formula & symmetry & system & method & calculated band gap [eV] & lab value \\
\hline
chromium(III) oxide & Immm & ferromagnetic alignment & r2SCAN & 1.0 & Cr2O3 (R-3c): band gap = 3.4 eV \\
germanium(IV) fluoride & C2/c & - & r2SCAN+D3(BJ) & 6.6 & - \\